First-principles data

LAK on r²SCAN geometries predicts that an O atom (bonded to 1 Ga and 3 Zn; 2.26 Å from the defect) at an O vacancy holding two H (charge +2; as one H on metal and a hydroxyl; the missing O was bonded to 3 In and 1 Zn; nearest metals In at 2.0 Å, In at 2.3 Å, In at 2.4 Å, Zn at 2.4 Å and Zn at 3.0 Å) in amorphous-phase InGaZnO₄ (remark: such values missed their lab check; a learned potential made the glass) has an electric quadrupole coupling constant C_Q of the O-17 nucleus of -2.45 MHz.